Simulation summary

Q: What does rev-vdW-DF2//r2SCAN+rVV10 give for the reaction Ru(cymene)* + H2 → RuH(cymene)* + H* (with that H on an atom that held the fragment) on amorphous MoO3 with 4.1 OH per nm² (a model of molybdenum's native oxide), carrying the product of Ru(cymene)(chd) → Ru(cymene)* + chd (1.46 nm² cell) (remark: not checked against measurements; one patch of a glass that a learned potential made; the precursor's own reaction is doubtful)?
A: The reaction energy (from the separated reactants to the adsorbed products) is -0.08 eV.

Q: What does optB88-vdW//r2SCAN+rVV10 give for the reaction C5H7N2* + H2 → IMe + H* at a full inhibitor layer of 1,3-dimethylimidazol-2-ylidene (bound by IMe → C5H7N2* + ½ H2; 3.4 per nm²) on W (110), bare (supercell area of 1.48 nm²) (remark: r2SCAN+rVV10 missed its lab check on layers' densities and losses)?
A: The reaction energy (from the separated reactants to the adsorbed products) is -0.30 eV, the reaction energy (from the separated reactants to the separated products) is 1.54 eV and the desorption energy of the gaseous product is 1.85 eV.

Task: estimate the HSE06-D3(BJ)//r2SCAN+rVV10 result for the reaction HfCl4 → HfCl3* + Cl* at a full inhibitor layer of butyl(dimethylamino)dimethylsilane (bound by SiMe2(nBu)(NMe2) + H* → SiC6H15* + C2H7N; 2.5 per nm²) on OH-terminated amorphous HfO₂ (6.7 OH nm⁻²) (supercell area of 1.19 nm²) (remark: not checked against measurements; in the adsorbed product the ligand only bridges to the surface; one patch of a glass that a learned potential made; other bonds change too).
Answer: reaction energy (from the separated reactants to the adsorbed products) -1.78 eV

Q: What does r2SCAN+rVV10 give for the reaction HfCp(NMe2)3 → C11H22HfN3* + H* (by C-H scission; HfCp(NMe2)3 = (cyclopentadienyl)tris(dimethylamido)hafnium) at a full inhibitor layer of thiophene (bound by thiophene → C4H3S* + ½ H2; 4.7 per nm²), less one molecule per cell, on Cu (111), bare (supercell area of 1.48 nm²) (remark: not checked against measurements; a product has no bond to the surface, and might desorb)?
A: The reaction energy (from the separated reactants to the adsorbed products) is -0.01 eV.

Q: What does rev-vdW-DF2//r2SCAN+rVV10 give for the reaction MoO2Cl2 → MoO2Cl* + Cl* at a full inhibitor layer of butanethiol (bound by BuSH → C4H9S* + ½ H2; 5.0 per nm²), less one molecule per cell, on Mo(110) with a (2×1) overlayer of 0.5 ML O in threefold hollow sites (supercell area of 1.82 nm²) (remark: not checked against measurements; the reference layer relaxed to a lower form)?
A: The reaction energy (from the separated reactants to the adsorbed products) is 0.00 eV.

Task: estimate the rev-vdW-DF2//r2SCAN+rVV10 result for the reaction O-[C3H9Si]* + Ni(dmap)2 → O-Ni(dmap)* + [C3H9Si]dmap (Ni(dmap)2 = bis(1-dimethylamino-2-propoxo)nickel) at a full inhibitor layer of (dimethylamino)trimethylsilane (bound by SiMe3(NMe2) + H* → SiC3H9* + C2H7N; 2.8 per nm²), less one molecule per cell, on OH-terminated amorphous SiO₂ (4.1 OH nm⁻²) (supercell area of 1.45 nm²) (remark: not checked against measurements; its electronic state is in doubt; one patch of a glass that a learned potential made; the slab has a lower form).
Answer: reaction energy (from the separated reactants to the adsorbed products) 1.77 eV

Task: estimate the optB88-vdW//r2SCAN+rVV10 result for the reaction C5H13O3Si* + H* → C5H14O3Si at a full inhibitor layer of trimethoxy(propyl)silane (bound by Si(nPr)(OMe)3 + H* → SiC5H13O2* + CH4O; 2.0 per nm²) on a-WO₃ with 4.1 OH/nm² (W native oxide model) (supercell area of 1.46 nm²) (remark: r2SCAN+rVV10 missed its lab check on layers' densities and losses; one patch of a glass that a learned potential made; other bonds change too; the reference surface relaxed to a lower form).
Answer: reaction energy (to the separated products) 2.65 eV and desorption energy of the gaseous product 2.01 eV

Q: What does r2SCAN+rVV10 give for the reaction Ge-H* + Ru(EtCp)2 → Ge-Ru(EtCp)* + EtCpH (Ru(EtCp)2 = bis(ethylcyclopentadienyl)ruthenium) at a full inhibitor layer of (dimethylamino)trimethylsilane (bound by SiMe3(NMe2) + H* → SiC3H9* + C2H7N; 3.3 per nm²), less one molecule per cell, on Si₀.₅Ge₀.₅(100) whose mixed Si-Ge dimers bear OH on Si and H on Ge, on alternating sides of the row (supercell area of 1.22 nm²) (remark: not checked against measurements; one random arrangement of the alloy)?
A: The reaction energy (from the separated reactants to the adsorbed products) is 1.18 eV.

Q: What does optB88-vdW//r2SCAN+rVV10 give for the reaction F* + MoOCl4 → Cl* + MoOFCl3 on F-terminated TiN(111) (a full F monolayer on the sites of the next N layer) (supercell area of 0.93 nm²) (remark: not checked against measurements; a structure isn't fully relaxed; other bonds change too; the product isn't quite the equation's)?
A: The reaction energy (from the separated reactants to the separated products) is 2.82 eV.

Q: What does optB88-vdW//r2SCAN+rVV10 give for the reaction C2H3O2* + H2 → AcOH + H* at a full inhibitor layer of acetic acid (bound by AcOH → C2H3O2* + ½ H2; 5.2 per nm²) on bare cubic-phase TaN(100) with a distortion (supercell area of 1.54 nm²) (remark: r2SCAN+rVV10 missed its lab check on layers' densities and losses; a structure isn't fully relaxed; the ideal slab's distortion is peculiar to this cell)?
A: The reaction energy (from the separated reactants to the separated products) is 2.81 eV and the desorption energy of the gaseous product is 1.85 eV.

Task: estimate the r2SCAN+rVV10 result for the reaction O-H* + HfCp(NMe2)3 → O-Hf(NMe2)3* + CpH (HfCp(NMe2)3 = (cyclopentadienyl)tris(dimethylamido)hafnium) on (0001)-oriented 4H-SiC whose topmost Si atoms each carry one OH (supercell area of 0.98 nm²) (remark: not checked against measurements; on the hexagonally stacked one of this polytype's two terraces; other bonds change too; the gaseous product is hardly bound there).
Answer: reaction energy (from the separated reactants to the adsorbed products) -0.54 eV

Task: estimate the HSE06-D3(BJ)//r2SCAN+rVV10 result for the reaction [C6H6N]* + Ru(tmm)(CO)3 → [C6H6N]Ru(tmm)(CO)2* + CO (Ru(tmm)(CO)3 = tricarbonyl(trimethylenemethane)ruthenium) at a full inhibitor layer of aniline (bound by aniline → C6H6N* + H*; 2.7 per nm²) on pristine amorphous Al₂O₃ (supercell area of 1.11 nm²) (remark: not checked against measurements; one patch of a glass that a learned potential made).
Answer: reaction energy (from the separated reactants to the adsorbed products) 0.46 eV and reaction energy (from the separated reactants to the separated products) 0.62 eV

Task: estimate the r2SCAN+rVV10 result for the reaction Hf(NMe2)4 → Hf(NMe2)3* + NMe2* (Hf(NMe2)4 = tetrakis(dimethylamido)hafnium) on Ir (111), bare (supercell area of 1.02 nm²) (remark: not checked against measurements).
Answer: reaction energy (from the separated reactants to the adsorbed products) -3.84 eV

Q: What does r2SCAN+rVV10 give for the reaction C11H19O2* + H2 → Hthd + H* at a full inhibitor layer of 2,2,6,6-tetramethyl-3,5-heptanedione (enol) (bound by Hthd → C11H19O2* + ½ H2; 1.9 per nm²) on Ru (0001), bare (supercell area of 1.57 nm²) (remark: this method missed its lab check on layers' densities and losses)?
A: The reaction energy (from the separated reactants to the adsorbed products) is -0.93 eV, the reaction energy (from the separated reactants to the separated products) is 0.88 eV, the reaction energy (from the separated reactants to the separated products, with the surface annealed) is 0.68 eV and the desorption energy of the gaseous product is 1.81 eV.

Task: estimate the r2SCAN+rVV10 result for the reaction Ru(EtCp)* + H2 → RuH* + EtCpH on hydroxylated monoclinic ZrO2(-111), with 4.5 bridging OH per nm², carrying the product of O-H* + Ru(EtCp)(NC4H4) → O-Ru(EtCp)* + pyrrole (supercell area of 1.33 nm²) (remark: not checked against measurements; the precursor's own reaction is doubtful).
Answer: reaction energy (from the separated reactants to the separated products) 3.20 eV

Q: What does optB88-vdW//r2SCAN+rVV10 give for the reaction O-H* + HfCl4 → O-HfCl3* + HCl at a full inhibitor layer of aniline (bound by aniline + OH* → C6H6N* + H2O; 4.9 per nm²), less one molecule per cell, on hydroxylated w-ZnO(0001) with 5.6 bridging OH nm⁻² (supercell area of 1.44 nm²) (remark: not checked against measurements; other bonds change too; the polar slab has an unscreened field; the reference layer relaxed to a lower form)?
A: The reaction energy (from the separated reactants to the separated products) is 0.55 eV.

Task: estimate the rev-vdW-DF2//r2SCAN+rVV10 result for the reaction MoO2Cl2 → MoO2Cl* + Cl* at a full inhibitor layer of butanethiol (bound by BuSH → C4H9S* + ½ H2; 6.5 per nm²) on clean (110)-oriented NiAl surface (supercell area of 0.92 nm²) (remark: not checked against measurements; a product has no bond to the surface, and might desorb; includes a rearrangement of the surface; the inhibitors move aside, over an unknown barrier).
Answer: reaction energy (from the separated reactants to the adsorbed products) -0.76 eV

Task: estimate the optB88-vdW//r2SCAN+rVV10 result for the reaction N-H* + Hf(NMe2)4 → N-Hf(NMe2)3* + HNMe2 (Hf(NMe2)4 = tetrakis(dimethylamido)hafnium) on β-Si₃N₄(0001) with 6.0 Si-H/nm² and 6.0 NH/nm² (supercell area of 1.50 nm²) (remark: not checked against measurements).
Answer: reaction energy (from the separated reactants to the separated products) -0.32 eV and reaction energy (from the separated reactants to the separated products, with the surface annealed) -0.67 eV